Calculated properties

Compound, Case, Functional, Nearest-neighbor Au-As distance (charge state -2) [angstrom], off-center displacement of Au (charge state -2) [angstrom]
AlAs, Au on the Al site, HSE06, 2.47, 0.15